slab model of the cubic HfO2 (110) surface (Fm-3m, free-standing, 8 cation layers), bare
functional: r2SCAN on r2SCAN+rVV10 geometries
remark: not checked against measurements; the film left that phase as it relaxed, and what it became depends on the search
surface excess energy per unit area relative to the parent crystal, averaged over both sides: 1.342 J m⁻²
energy above the bulk monoclinic (P21/c) polymorph: 609.3 meV per cation
vacuum-level difference ΔE_vac between the two sides (absolute value): 0.00 eV

isolated slab with 2 metal-atom layers built from bulk antipolar Pbca ZrO2 in the (010) orientation, indexed on a 10.1 × 5.3 × 5.1 Å cell, bare
functional: r2SCAN on r2SCAN+rVV10 geometries
remark: not checked against measurements; the film left that phase as it relaxed, and what it became depends on the search
surface excess energy per unit area relative to the parent crystal, averaged over both sides: 1.297 J m⁻²
energy above the bulk monoclinic (P21/c) polymorph: 1076.4 meV per cation
vacuum-level difference ΔE_vac between the two sides (absolute value): 0.00 eV